Simulation summary

| crystal | symmetry | theory | hole mass (in the ab plane) [m_e] | hole mass (along c) [m_e] |
|---|---|---|---|---|
| In2ZrCl5F | I4mm | r²SCAN+rVV10 | 1.1 | 0.40 |